DFT results

We ran r²SCAN+rVV10 on the reaction O-H* + HfCp2Cl2 → O-Hf(C5H5)Cl2* + CpH (HfCp2Cl2 = dichlorobis(cyclopentadienyl)hafnium) at a full inhibitor layer of bis(dimethylamino)dimethylsilane (bound by SiMe2(NMe2)2 + H* → SiC4H12N* + C2H7N; 2.1 per nm²), less one molecule per cell, on a-SiO₂ with a surface OH coverage of 4.1 per nm² (surface cell area 1.45 nm²) (remark: one patch of a glass that a learned potential made; the reference layer relaxed to a lower form; the slab has a lower form) and found that its Bader charge of the reacting O atom at the transition state is -1.48 e, its Bader charge of the reacting H atom at the transition state is 0.43 e, its Bader charge of the reacting Hf atom at the transition state is 2.38 e and its Bader charge of the reacting C atom at the transition state is -0.20 e.